First-principles data

Calculations on the Ag_Zn defect in ZnIr₃ [I4/mmm, No. 139] (1 out of 8) with r2SCAN+SOC yield a density of states within about 0.4 eV of the Fermi energy of 0.646 states/eV per atom.

Calculations on NiMg₆O₈ [Fm-3m, No. 225] with hybrid DFT (HSE06) yield an effective mass of electrons of 0.92 mₑ.

Calculations on the neutral Vac_O defect (next to 1 Nb) in VNbO₅ [P4/nmm, No. 129] (28-atom supercell, elemental reference states) with DFT (r2SCAN) yield a ΔEf of 4.63 eV.

Calculations on a neutral S vacancy in a sheet of Ta2CS2 (35-atom cell) with DFT (r2SCAN) yield a density of states within about 0.4 eV of the Fermi energy of 0.246 states/eV per atom.

Calculations on the Au_Zn defect in ZnPdY [P31m, No. 157] (1 out of 9) with DFT (r2SCAN) yield a lattice constant a of 7.315 Å, a unit-cell parameter c of 3.814 Å, a mean distance between the dopant and its 4 nearest neighbours of 2.854 Å and a per-atom volume change ΔV/V0 of 0.435 %.

With DFT (r2SCAN), we obtain for Zn₃BeTe₄(100) [I-42m, No. 121] (d_slab = 6.0 Å) a conduction band minimum below the vacuum level of 4.51 eV.

With HISS, we obtain for SnCsS₃(110) [P-1, No. 2] (d_slab = 7.2 Å) a calculated energy band gap of 3.62 eV. In experiments on bulk SnCsS3 (triclinic, P-1), the band gap is 2.44 eV.

Calculations on In substituting for Sb in Yb4Rh7Sb6 [Im-3m] (1 in 24) with DFT (r2SCAN) yield a lattice constant a of 8.717 Å, a mean distance between the dopant and its 5 nearest neighbours of 2.761 Å and a per-atom volume change ΔV/V0 of -0.044 %.

Calculations on NaAsS₂(001) [C2/c, No. 15] (d_slab = 8.2 Å) with PET-OMat-S (machine-learned potential) yield a surface energy γ of 0.11 J/m2.

With DFT (r2SCAN), we obtain for Bi₃NaO₄Br₂ [Amm2, No. 38] a calculated direct band gap of 3.097 eV.

With DFT (r2SCAN), we obtain for Ni₃Fe₂Mn(100) [C2/m, No. 12] (d_slab = 11.1 Å) an electron work function of 4.11 eV.

Calculations on the neutral Ni_Ti defect in NiTiBaP₂ [I-4m2, No. 119] (25-site supercell) with DFT-PBEsol yield a calculated HOMO-LUMO energy gap ΔEHL of 0.000 eV.

With DFT (r2SCAN), we obtain for Zr₅NO₂(110) [C2/c, No. 15] (d_slab = 9.8 Å) an electron work function of 3.12 eV.

With DFT (r2SCAN), we obtain for FeWBaP₂(100) [I-4m2, No. 119] (d_slab = 5.8 Å) a calculated energy band gap of 0.00 eV.

With vdW-DF-C09, we obtain for the Ag_Cd defect in stannite copper cadmium germanium selenide (1 out of 5) (remark: doubtful: it includes the strain energy of another functional's geometry) an energy of substitution of 1.00 eV.

Calculations on CaBaSrNSb [Pmmm, No. 47] with PET-OMat-S (machine-learned potential) yield a polycrystalline shear modulus in the Voigt-Reuss-Hill approximation of 35.00 GPa, a Hill Young's modulus EH of 83.25 GPa, an energy of mixing ΔE_mix (reference states: SrCa₂NSb and SrBa₂NSb, both in space group P4/mmm) of 35.48 meV per atom, a νH of 0.189, an isotropic aggregate VP of 4.455 km s⁻¹ and a polycrystalline shear wave velocity of 2.758 km s⁻¹.